Mg₂SiO₄ (magnesium orthosilicate) (#139) was studied in GW (G₀W₀@PBE), where its calculated band gap equals 5.80 eV. In experiments on Mg2SiO4 (forsterite, Pnma), the band gap is 8.8 eV.

Within LAK, cubic cesium lead bromide (#221) ([110] axis strained uniaxially by -3%) is found to have a calculated band gap of 2.31 eV.